Calculations on MnAlO3 [P-1] with r2SCAN+U yield a quadrupole coupling size (Al) of 2.98 MHz and a highest NQR line (Al) of 0.857 MHz.
With r2SCAN+rVV10, we obtain for Ba$_{4}$Pt$_{2}$CuZn [#187] a quadrupole coupling size (Zn) of 25.8 MHz and a highest NQR line (Zn) of 7.75 MHz.
With r²SCAN, we obtain for Ni2GeTe [Pmmn] a quadrupole coupling size (Ge) of 25.6 MHz, a highest NQR line (Ge) of 4.00 MHz, a field gradient Vzz (Te) of -5.12 ×10²¹ V/m² and a field gradient's asymmetry (Te) of 0.26.
With r²SCAN, we obtain for ZnGaAlF$_{6}$ [#149] a quadrupole coupling size (Ga) of 4.74 MHz, a highest NQR line (Ga) of 2.37 MHz, a field gradient Vzz (Al) of 0.177 ×10²¹ V/m², a field gradient's asymmetry (Al) of 0.00, a quadrupole coupling size (Al) of 0.627 MHz and a highest NQR line (Al) of 0.188 MHz.
Calculations on CaNiSn [C2/m] with r²SCAN yield a quadrupole coupling size (Ni) of 14.9 MHz, a highest NQR line (Ni) of 8.11 MHz, a field gradient Vzz (Sn) of -18.4 ×10²¹ V/m² and a field gradient's asymmetry (Sn) of 0.99.
Calculations on Cr$_{2}$TaS$_{6}$ [#12] with r2SCAN+rVV10 yield a quadrupole coupling size (Ta) of 1081 MHz and a highest NQR line (Ta) of 223 MHz.
With r2SCAN+U, we obtain for BaV4F12 [I4/mmm] a quadrupole coupling size (V) of 5.52 MHz and a highest NQR line (V) of 1.18 MHz.
With r²SCAN, we obtain for HfNbNi$_{2}$Si$_{4}$ [#99] a quadrupole coupling size (Nb) of 31.2 MHz, a highest NQR line (Nb) of 5.21 MHz, a field gradient Vzz (Ni) of -1.00 ×10²¹ V/m², a field gradient's asymmetry (Ni) of 0.26, a quadrupole coupling size (Ni) of 3.93 MHz and a highest NQR line (Ni) of 1.98 MHz.
Calculations on NbVMoRu [#99] with r²SCAN yield a quadrupole coupling size (V) of 0.968 MHz, a highest NQR line (V) of 0.207 MHz, a field gradient Vzz (Mo) of 6.08 ×10²¹ V/m², a field gradient's asymmetry (Mo) of 0.00, a quadrupole coupling size (Mo) of 3.23 MHz and a highest NQR line (Mo) of 0.970 MHz.
Calculations on RbNaTl$_{2}$Br$_{8}$ [#82] with r2SCAN+rVV10 yield a quadrupole coupling size (Na) of 0.545 MHz and a highest NQR line (Na) of 0.273 MHz.
With r²SCAN, we obtain for ScZrPdZn [#99] a quadrupole coupling size (Zr) of 8.38 MHz, a highest NQR line (Zr) of 2.52 MHz, a field gradient Vzz (Pd) of -3.66 ×10²¹ V/m², a field gradient's asymmetry (Pd) of 0.00, a quadrupole coupling size (Pd) of 58.4 MHz and a highest NQR line (Pd) of 17.5 MHz.
Calculations on ScMgAg$_{4}$ [#12] with r²SCAN yield a quadrupole coupling size (Mg) of 2.82 MHz and a highest NQR line (Mg) of 0.846 MHz.